At the ωB97M-V/SMD//B3LYP-D4 level, the aqueous peroxyacetic-acid oxidation of the Si-C bond in the SiC-or-SiCO model cluster Si(OH)F2-CH2SiH3 (with 3 extra water molecules treated explicitly, 1 mol L⁻¹ etchant, oxidation via a multistep mechanism) (remark: this method missed its lab check) shows a ΔGRC relative to isolated reactants (T = 25 °C) of 21.0 kJ mol⁻¹, a relative Gibbs energy of intermediate 1 (adduct, 25 °C, separated reactants = 0) of 53.2 kJ mol⁻¹, a Gibbs free energy of TS2 (Si–O bond formation with H transfer) relative to the separated reactants at 25 °C of 77.6 kJ mol⁻¹, a ΔG of the second intermediate vs. separated reactants (adduct, 25 °C) of 40.9 kJ mol⁻¹ and a Gibbs free energy of the product complex relative to the separated reactants at 25 °C of -295.6 kJ mol⁻¹.
At the PBE0-D3(BJ)/SMD//B3LYP-D4 level, the aqueous cleavage of the Sn-O bond of Sn(OH)3-OSn(OH)3 (a cluster model of SnO2) by acid hydrolysis with H3O⁺ (6 further explicit waters, etchant at 1 mol/L, hydrolysis) (remark: this method missed its lab check; includes the metal's uptake of water; the metal may hold too few waters; forms with a further bridge, which can be much lower, were left out) shows a ΔGRC relative to isolated reactants (T = 25 °C) of -105.1 kJ mol⁻¹, a Gibbs energy of the transition state relative to the separated reactants (Sn-O breaks and 2 H transfers, 25 °C) of -54.3 kJ/mol and a Gibbs free energy of the product complex relative to the separated reactants at 25 °C of -81.0 kJ mol⁻¹.
According to ωB97M-V/SMD//B3LYP-D4, the breaking of the Al-O bond in a cluster model of Al2O3, Al(OH)2(H2O)-OAl(OH)2(H2O), by aqueous H2O2 along a pathway that preserves the latter's O-O bond (explicit solvation by 3 further H2O, 1 mol dm⁻³ etchant, mechanism in which the metal first coordinates the new ligand) (remark: this method missed its lab check; includes the metal's uptake of water; the metal may hold too few waters; forms with a further bridge, which can be much lower, were left out) has a ΔGRC relative to isolated reactants (T = 25 °C) of -15.9 kJ mol⁻¹, a relative Gibbs energy ΔG of INT2 (bond uncleaved, incoming non-water group bound to the metal, 25 °C, separated reactants as zero) of -11.1 kJ mol⁻¹ and a TS3 free energy vs. free reactants (H transfer with Al-O bond rupture, 25 °C) of 34.9 kJ mol⁻¹.
At the r2SCAN-D4/SMD//B3LYP-D4 level, aqueous oxalic acid attack breaking the Ti-O bond of Ti(OH)3-OTi(OH)3 (TiO2 cluster model) (explicit solvation by 3 further H2O, 1 mol dm⁻³ etchant, mechanism in which the metal first coordinates the new ligand) (remark: this method missed its lab check; includes the metal's uptake of water; the metal may hold too few waters; forms with a further bridge, which can be much lower, were left out) shows a ΔGRC relative to isolated reactants (T = 25 °C) of -25.5 kJ mol⁻¹, a free energy of the Ti–O bond-forming transition state TS1 relative to the isolated reactants at 25 °C of -3.1 kJ mol⁻¹, a relative Gibbs energy of intermediate 1 (bond intact, new group other than H2O on the metal center, 25 °C, separated reactants = 0) of -37.2 kJ mol⁻¹, a relative Gibbs energy ΔG of INT2 (bond uncleaved, incoming non-water group bound to the metal, 25 °C, separated reactants as zero) of -81.1 kJ mol⁻¹, a Gibbs free energy of TS3 (Ti-O bond cleavage) relative to the separated reactants at 25 °C of -23.6 kJ mol⁻¹ and a Gibbs free energy of the product complex relative to the separated reactants at 25 °C of -53.7 kJ mol⁻¹.
According to LC-ωPBE-D3(BJ)/SMD//B3LYP-D4, HF-mediated Si–N bond cleavage in the Si(NH2)2(OH)-NHSiH3 cluster model of SiN_x in water (with 2 extra explicit water molecules and 1 M etchant, via an associative route) (remark: this method missed its lab check) has a ΔGRC relative to isolated reactants (T = 25 °C) of -4.7 kJ mol⁻¹, a free energy of the Si–O bond-forming transition state TS1 relative to the isolated reactants at 25 °C of 13.8 kJ mol⁻¹, a relative Gibbs energy of intermediate 1 (adduct, 25 °C, separated reactants = 0) of -4.1 kJ mol⁻¹, a ΔG of the second intermediate vs. separated reactants (adduct, 25 °C) of -13.0 kJ mol⁻¹, a relative free energy ΔG of the adduct INT3 at 25 °C with the separated reactants as reference of -38.3 kJ mol⁻¹ and a ΔG(TS4) vs. separated reactants (Si-F formation, 25 °C) of 1.3 kJ mol⁻¹.
According to r2SCAN-D4/SMD//B3LYP-D4, Si-N bond breaking by H2O, with assistance from H3PO4, in the water-solvated SiF3-N(CH3)2 cluster model of SiCN (with 3 extra explicit water molecules and 1 M etchant, via an associative route) (remark: this method missed its lab check) has a ΔGRC relative to isolated reactants (T = 25 °C) of 16.8 kJ mol⁻¹, a first transition-state free energy with respect to infinitely separated reactants (silicon–oxygen bond formation and hydrogen transfer, 25 °C) of 17.7 kJ mol⁻¹, a relative Gibbs energy of intermediate 1 (adduct, 25 °C, separated reactants = 0) of -53.6 kJ mol⁻¹, a ΔG(separated reactants → transition state 2) for forming the Si–O bond at 25 °C of -24.1 kJ mol⁻¹, a ΔG of the second intermediate vs. separated reactants (adduct, 25 °C) of -70.6 kJ mol⁻¹ and a Gibbs free energy of the third transition state (Si–O cleavage with 2 H transfers) relative to the separated reactants at 25 °C of -11.5 kJ mol⁻¹.
At the r2SCAN-D4/SMD//B3LYP-D4 level, the aqueous cleavage of the Ge-Ge bond of GeH3-GeH3 (a cluster model of germanium) by OH⁻ with N(CH3)4⁺ (direct mechanism with no adduct intermediate, 3 additional explicit waters, preformed etchant complex at 1 mol/L) (remark: this method missed its lab check) shows a ΔGRC relative to isolated reactants (T = 25 °C) of 24.8 kJ mol⁻¹, a Gibbs free energy of TS1 (Ge–O formation, Ge–Ge cleavage and H transfer) relative to the separated reactants at 25 °C of 89.5 kJ mol⁻¹, a ΔG(separated reactants → intermediate) at 25 °C, with the bond cleaved and a new substituent on the central atom of 74.8 kJ mol⁻¹ and a Gibbs free energy of the product complex relative to the separated reactants at 25 °C of 29.3 kJ mol⁻¹.
At the ωB97M-V/SMD//B3LYP-D4 level, aqueous Hf-O scission with F⁻ as the etching species (Hf(OH)F2-OHf(OH)3 cluster for HfO2) (explicit solvation by 3 further H2O, 1 mol dm⁻³ etchant, mechanism in which the metal first coordinates the new ligand) (remark: this method missed its lab check; includes the metal's uptake of water; the metal may hold too few waters; forms with a further bridge, which can be much lower, were left out) shows a ΔGRC relative to isolated reactants (T = 25 °C) of -87.6 kJ mol⁻¹, a free energy of the Hf–F bond-forming transition state TS1 relative to the isolated reactants at 25 °C of -75.8 kJ mol⁻¹, a ΔG of the intermediate vs. separated reactants (bond intact, new ligand other than H2O on the metal, 25 °C) of -163.8 kJ mol⁻¹, a Gibbs energy at 25 °C of the second transition state, where the hafnium–oxygen bond breaks, referenced to infinitely separated reactants of -91.9 kJ mol⁻¹ and a Gibbs free energy of the product complex relative to the separated reactants at 25 °C of -112.6 kJ mol⁻¹.
At the PBE0-D3(BJ)/SMD//B3LYP-D4 level, the rupture of the silicon–silicon bond in a SiH(SiH3)2-SiH3 cluster representing silicon by HF together with acetic acid in aqueous medium (extra explicit H2O: 3, etchant: 1 mol/L, preassociated, mechanism: associative) (remark: this method missed its lab check) shows a ΔGRC relative to isolated reactants (T = 25 °C) of 22.7 kJ mol⁻¹.
At the r2SCAN-D4/SMD//B3LYP-D4 level, the aqueous reaction in which F⁻ breaks the Ge-Ge bond of the Ge model cluster Ge(OH)2F-GeH3 (with 3 extra explicit water molecules and 1 M etchant, via an associative route) (remark: this method missed its lab check) shows a ΔGRC relative to isolated reactants (T = 25 °C) of 7.4 kJ mol⁻¹, a first transition-state free energy with respect to infinitely separated reactants (germanium–oxygen bond formation and hydrogen transfer, 25 °C) of 92.7 kJ mol⁻¹, a relative Gibbs energy of intermediate 1 (adduct, 25 °C, separated reactants = 0) of 26.9 kJ mol⁻¹, a ΔG(separated reactants → transition state 2) for forming the Ge–F bond at 25 °C of 100.3 kJ mol⁻¹, a ΔG of the second intermediate vs. separated reactants (adduct, 25 °C) of 51.5 kJ mol⁻¹ and a Gibbs energy of the third transition state relative to the separated reactants, Ge-Ge breaks, 25 °C of 129.0 kJ mol⁻¹.
At the r2SCAN-D4/SMD//B3LYP-D4 level, Si–Si bond scission in SiH3-SiH3 (Si cluster model) by aqueous HF2⁻ (etchant at 1 mol/L, no additional explicit waters, associative path) (remark: this method missed its lab check; with so few waters the separated reactants lie too high, so the etchant seems too reactive) shows a ΔGRC relative to isolated reactants (T = 25 °C) of 22.7 kJ mol⁻¹, a free energy of the Si–F bond-forming transition state TS1 relative to the isolated reactants at 25 °C of 69.3 kJ mol⁻¹, a ΔGIM relative to the sum of the isolated reactants (adduct intermediate, T = 25 °C) of 43.6 kJ mol⁻¹, a Gibbs free energy of TS2 (Si–Si cleavage and H transfer) relative to the separated reactants at 25 °C of 72.3 kJ mol⁻¹ and a Gibbs free energy of the product complex relative to the separated reactants at 25 °C of -80.0 kJ mol⁻¹.
At the PBE0-D3(BJ)/SMD//B3LYP-D4 level, aqueous Si-Ge scission with F⁻ as the etching species (SiH2(GeH3)-GeH3 cluster for SiGe) (with 4 extra explicit water molecules and 1 M etchant, via an associative route) (remark: this method missed its lab check) shows a ΔGRC relative to isolated reactants (T = 25 °C) of 25.5 kJ mol⁻¹, a free energy of the Si–F bond-forming transition state TS1 relative to the isolated reactants at 25 °C of 56.7 kJ mol⁻¹, a relative Gibbs energy of intermediate 1 (adduct, 25 °C, separated reactants = 0) of 46.3 kJ mol⁻¹, a relative free energy of the bond-cleaved second intermediate bearing a new group on its center (25 °C, sum of isolated reactants set to zero) of 70.8 kJ mol⁻¹, a free energy of the third intermediate, with the bond cleaved and a new group attached to the centre, with respect to the isolated reactants at 25 °C of 78.1 kJ mol⁻¹ and a TS4 Gibbs energy ΔG referenced to the separate reactants at 25 °C (transfer of hydrogen) of 84.8 kJ mol⁻¹.
At the r2SCAN-D4/SMD//B3LYP-D4 level, the Ta-O hydrolysis step in acidic wet etching of Ta2O5 (modeled by the TaO(OH)2-OTaO(OH)2 cluster) with aqueous H3O⁺ (2 more waters included explicitly, 1 mol dm⁻³ etchant, proceeds by hydrolysis) (remark: this method missed its lab check; includes the metal's uptake of water; the metal may hold too few waters; forms with a further bridge, which can be much lower, were left out) shows a ΔGRC relative to isolated reactants (T = 25 °C) of -79.9 kJ mol⁻¹.
According to ωB97M-V/C-PCM//B3LYP-D4, the aqueous-phase scission of the Si-O linkage by H2F3⁻ in the Si(CH3)2(OH)-OSi(OH)3 cluster representing an organosilicate low-κ dielectric (with 3 extra explicit water molecules and 1 M etchant, via an associative route) (remark: this method missed its lab check) has a ΔGRC relative to isolated reactants (T = 25 °C) of 1.0 kJ mol⁻¹, a first transition-state free energy with respect to infinitely separated reactants (silicon–fluorine bond formation and hydrogen transfer, 25 °C) of 68.4 kJ mol⁻¹, a ΔGIM relative to the sum of the isolated reactants (adduct intermediate, T = 25 °C) of 62.4 kJ mol⁻¹, a Gibbs energy at 25 °C of the second transition state, where the silicon–oxygen bond breaks, referenced to infinitely separated reactants of 65.8 kJ mol⁻¹ and a Gibbs free energy of the product complex relative to the separated reactants at 25 °C of 2.1 kJ mol⁻¹.
According to ωB97M-V/SMD//B3LYP-D4, Si–O bond cleavage in Si(OH)2F-OSiH3 (a cluster model of SiO2) by HF in aqueous solution (with 4 extra explicit water molecules and 1 M etchant, via an associative route) (remark: this method missed its lab check) has a ΔGRC relative to isolated reactants (T = 25 °C) of 26.6 kJ mol⁻¹, a free energy of the Si–F bond-forming transition state TS1 relative to the isolated reactants at 25 °C of 37.6 kJ mol⁻¹, a relative Gibbs energy of intermediate 1 (adduct, 25 °C, separated reactants = 0) of 15.7 kJ mol⁻¹, a G_rel of the 2nd TS (H transfer, 25 °C, reference: reactants at infinite separation) of 38.6 kJ mol⁻¹, a ΔG of the second intermediate vs. separated reactants (adduct, 25 °C) of 34.9 kJ mol⁻¹ and a Gibbs free energy of the product complex relative to the separated reactants at 25 °C of 15.5 kJ mol⁻¹.
According to ωB97M-V/SMD//B3LYP-D4, the aqueous-phase scission of the Si-C linkage by HF2⁻ in the Si(OH)3-CH3 cluster representing an organosilicate low-κ dielectric (with 6 extra explicit water molecules and 1 M etchant, via an associative route) (remark: this method missed its lab check) has a ΔGRC relative to isolated reactants (T = 25 °C) of 12.7 kJ mol⁻¹, a free energy of the Si–F bond-forming transition state TS1 relative to the isolated reactants at 25 °C of 70.2 kJ mol⁻¹, a ΔGIM relative to the sum of the isolated reactants (adduct intermediate, T = 25 °C) of 45.2 kJ mol⁻¹, a ΔG‡(TS2) with respect to the separated reactants for Si–C scission with H transfer at 25 °C of 149.1 kJ mol⁻¹ and a Gibbs free energy of the product complex relative to the separated reactants at 25 °C of -90.4 kJ mol⁻¹.